When the (110) surface of Sc3BC3 [P4/mmm] (4.7 Å film) is calculated with DFT-LDA (remark: doubtful: it includes the strain energy of another functional's geometry), the surface energy γ is 1.5 J m⁻². When Mg3LaY2Ir3(010) surface [Amm2] (18.8 Å film) is calculated with DFT (PBEsol), the surface energy γ is 1.4 J m⁻².